Computed values

[r²SCAN] Gd2H4IrPt (space group Amm2): lowest optical vibration = 86 cm⁻¹, highest vibration at Γ, without the longitudinal shift = 1847 cm⁻¹, frequency of H in step with its own copies = 1227 cm⁻¹
[HSE06] CsPbF3 (space group R3c): calculated least direct gap = 4.81 eV